First-principles data

1. monoclinic La3LuO6 (lanthanum lutetium oxide) [Cm], neutral Lu interstitial (Lu_i), 30-atom cell, chemical potentials of the pure elements: WC (remark: doubtful: it includes the strain energy of another functional's geometry) formation energy 4.65 eV
2. trigonal ordered MoSe0.5Te1.5 [P3m1], neutral vacant Te site (Va_Te) (site 3 of 3), 24-atom cell, chemical potentials of the pure elements: vdW-DF-C09 (remark: doubtful: it includes the strain energy of another functional's geometry) formation energy 3.02 eV
3. trigonal elemental selenium [P3_221], neutral Cu interstitial (Cu_i), 27-atom cell, chemical potentials of the pure elements: r2SCAN+D3(BJ) (remark: doubtful: it includes the strain energy of another functional's geometry) formation energy 1.46 eV
4. tetragonal TaSTe [I-4m2], neutral vacant Ta site (Va_Ta), 24-atom cell, chemical potentials of the pure elements: PBE (remark: doubtful: it includes the strain energy of another functional's geometry) formation energy 2.03 eV
5. trigonal Al5GaN6 (aluminum gallium nitride) [P31m], neutral Ga-on-Al antisite defect (Ga_Al) (site 1 of 2), 36-atom cell, chemical potentials of the pure elements: vdW-DF-cx (remark: doubtful: it includes the strain energy of another functional's geometry) formation energy 1.92 eV
6. trigonal indium monoantimonide [P3m1], neutral In-on-Sb antisite defect (In_Sb), in the antimony-rich limit, using a cell of 36 atoms: MACE-MPA-0 (machine-learned potential) formation energy 1.06 eV
7. tetragonal Li2PbIn intermetallic [P4/mmm], neutral vacant Pb site (Va_Pb), 32-atom cell, chemical potentials of the pure elements: PET-OMAD-S (machine-learned potential) formation energy 0.79 eV
8. sinoite (disilicon dinitride oxide), neutral vacant Si site (Va_Si), 30-atom cell, chemical potentials of the pure elements: PBE+D3 (remark: doubtful: it includes the strain energy of another functional's geometry) formation energy 12.65 eV
9. pyrochlore cadmium pyroantimonate, neutral vacant O site (Va_O) (4-fold site), 44-atom cell, chemical potentials of the pure elements: MACE-MPA-0+D3(BJ) (machine-learned potential) formation energy 3.43 eV
10. monoclinic W5Mo2C7 (tungsten molybdenum carbide) [Cm], neutral vacant C site (Va_C) (site 6 of 7), 42-atom cell, chemical potentials of the pure elements: SevenNet-0 (machine-learned potential) formation energy 0.48 eV
11. NbWS2Se2 [P3m1], neutral S-on-Se antisite (next to 3 W), 24-atom cell, from the pure elements: LDA (remark: doubtful: it includes the strain energy of another functional's geometry) formation energy -0.74 eV
12. orthorhombic CoFe intermetallic [Cmmm], neutral vacant Fe site (Va_Fe), in the cobalt-rich limit, using a cell of 32 atoms: MACE-MPA-0 (machine-learned potential) formation energy 1.85 eV
13. InGa2AlO6 [Cm], neutral Al-on-Ga antisite (4-fold site), 30-atom cell, from the pure elements: MACE-MPA-0 (machine-learned potential) formation energy -2.50 eV
14. 1T-nickel ditelluride, neutral vacant Te site (Va_Te), in the tellurium-rich limit, using a cell of 27 atoms: PBE+D3(BJ) formation energy 1.69 eV
15. monoclinic ordered MoS0.75Se0.75Te0.5 [Pm], neutral vacant Se site (Va_Se) (site 2 of 3), 24-atom cell, chemical potentials of the pure elements: vdW-DF (remark: doubtful: it includes the strain energy of another functional's geometry) formation energy 2.35 eV
16. HfN [P63/mmc], neutral Hf vacancy, 36-atom cell, Hf-rich: rev-vdW-DF2 (remark: doubtful: it includes the strain energy of another functional's geometry) formation energy 3.82 eV
17. CaF2 [Pnma], neutral O interstitial, 24-atom cell, Ca-rich: MACE-MPA-0 (machine-learned potential) formation energy 2.65 eV
18. rhombohedral Ni3Pb2S2 (nickel lead sulfide) [R-3m], neutral vacant Pb site (Va_Pb) (8-fold site), 28-atom cell, chemical potentials of the pure elements: r2SCAN formation energy 1.67 eV
19. trigonal Si3C [P3m1], neutral vacant Si site (Va_Si) (site 8 of 9), in the carbon-rich limit, using a cell of 36 atoms: PBEsol (remark: doubtful: it includes the strain energy of another functional's geometry) formation energy 0.12 eV
20. monoclinic silicon(IV) oxide [C2], neutral Si interstitial (Si_i), in the oxygen-rich limit, using a cell of 24 atoms: PBE+D3 (remark: doubtful: it includes the strain energy of another functional's geometry) formation energy 11.36 eV
21. tetragonal lanthanum aluminium oxide [I4/mcm], neutral La-on-Al antisite defect (La_Al), 40-atom cell, chemical potentials of the pure elements: SevenNet-0 (machine-learned potential) formation energy 4.61 eV
22. Sb2STe2 [P3m1], neutral Te vacancy (site 2 of 6), 45-atom cell, from the pure elements: r2SCAN (remark: doubtful: it includes the strain energy of another functional's geometry) formation energy 1.18 eV
23. hexagonal molybdenum diboride [P6_3/mmc], neutral vacant B site (Va_B) (site 2 of 3), in the boron-rich limit, using a cell of 48 atoms: PBEsol formation energy 0.50 eV
24. hexagonal manganese diboride [P6/mmm], neutral Mn-on-B antisite defect (Mn_B), in the manganese-rich limit, using a cell of 24 atoms: PBEsol formation energy 2.81 eV